Simulation summary

DFT-HSE06 run on α-quartz SiO2, Hf–Li defect pair (Hf_Si–Li_i) (remark: the host may rearrange around Hf_Si–Li_i(-1); the host may rearrange around Li_i(-1)) finished: complex binding energy for n-type limit, EF = Ec (isolated defects minus complex) = 1.19 eV
DFT-r2SCAN run on CuZnF4 (space group C2/c), (010) slab, terminated by 4 F over Zn finished: surface energy = 0.35 J m-2